First-principles data

A neutral O vacancy (V_{O}) in BaRuPtO6 (No. 149) (27-atom host supercell) was studied in r²SCAN, where its average outward breathing displacement of the defect's nearest neighbours equals 0.011 angstrom and its maximum host-atom displacement equals 0.422 angstrom. Within OFR2, Ti8C2N (C2/m) (remark: doubtful: it includes the strain energy of another functional's geometry) is found to have a formation enthalpy of -0.7 eV atom⁻¹. LaYInGa (No. 99) was studied in PBEsol, where its calculated electronic band gap equals 0.0 eV. Pb8Se3S3 (C2/m) was studied in LDA (remark: doubtful: it includes the strain energy of another functional's geometry), where its formation enthalpy equals -0.4 eV atom⁻¹. The (0 1 0) face of InGa2AsSb2 (No. 8) (film thickness 8.6 Å) was studied in LDA, where its ionisation energy equals 4.8 eV. A neutral N vacancy (V_{N}) in In3NSb2 (No. 119) (30-atom host supercell) was studied in PBEsol, where its mean density of states in a window of roughly ±0.4 eV centred on EF equals 0.302 states/eV per atom. Mo2W6Cr (Immm) was studied in r²SCAN, where its average nearest-neighbor distance around W (CN = 8) equals 2.719 angstrom. A (110) surface slab of La2AuCu (roughly 8 angstroms thick, using the ordered phase's crystallographic axes, outermost gold atoms replaced by mercury) was studied in HSE06 (remark: doubtful: this k-mesh is coarse for a metal), where its WF equals 3.1 eV.